crystal  symmetry  case  method  net magnetic moment [μB per atom]
cubic Cs$_{2}$MoTlF$_{6}$(110)  Fm$\bar{3}$m, cubic  film thickness 10.1 Å  r2SCAN  0.3